{"compound": "SiGe3", "space_group": "No. 160", "system": "+1.5% biaxial strain in the (0001) plane", "method": "Tersoff (force field)", "remark": "without LO-TO splitting", "ω_max(Γ) [1/cm]": 428}